vitreous SiO2, one CO2 molecule; transition-state theory on rev-vdW-DF2 on r2SCAN+rVV10 geometries (remark: not checked against measurements; a learned potential made the glass; may hold only below about 10^4 Pa; uncertain by an order of magnitude or more; a real film may be far more permeable); median log10 gas permeability over 5 cells (mol·m⁻¹·s⁻¹·Pa⁻¹, dilute limit, 25 °C) -29.9
porous organosilicate glass (SiCOH) with a CH3:Si ratio of 2:3 (Si27C18O45H54 model), one H2O molecule; transition-state theory on r2SCAN on r2SCAN+rVV10 geometries (remark: the same calculation in r2SCAN+rVV10 missed its lab check on average over such films; the glass is a bond-switching model; may hold only below about 10^5 Pa; uncertain by an order of magnitude or more; a real film may be far more permeable; in some cells one of the path's saddles is unconfirmed, so the barrier may be too low, or a lower path may be missing); median log10 gas permeability over 5 cells (mol·m⁻¹·s⁻¹·Pa⁻¹, dilute limit, 25 °C) -12.4